First-principles data

According to r2SCAN+rVV10, triclinic IrSm6Br10 (No. 2) (remark: 4f levels left out) has an E_hull of 0.0 meV/atom, a crystal density of 5.71 g cm⁻³, a total mag. moment w/o 4f contribution of 0.00 μB per formula unit and a spin-orbit-corrected formation energy per atom of -1.872 eV per atom.

According to r2SCAN + spin-orbit coupling, monoclinic Ag3SiP7 (No. 11) (remark: The undoped crystal's own electrons and holes change the coefficient by 10 μV/K or more up to 10¹⁸ per cm³ at 600 K and up to 10¹⁹ at 900 K, and the second set's often at heavier doping and lower temperature too. Those values hang on the gap, and on giving electrons and holes the same relaxation time. r2SCAN usually makes a gap too narrow. HSE06 gives these bands a gap of 0.96 eV) has an undoped thermopower at 300 K with ∇T along the direction of best electrical conduction of 55 μV/K.

At the HSE06 + spin-orbit coupling level, tetragonal bismuth tungstate (No. 136) shows a σ/τ (undoped, 900 K) of 2.3e-05 ×10¹⁸ per Ω m s.

At the DFT-r2SCAN level, La3Al5S12 (Ia-3d) (at 300 K) shows a lattice thermal conductivity of 3.8 W/m-K, a polycrystalline lattice thermal conductivity (100 nm grain size) of 1.9 W/m-K and a lattice thermal diffusivity of 2.3 mm²/s.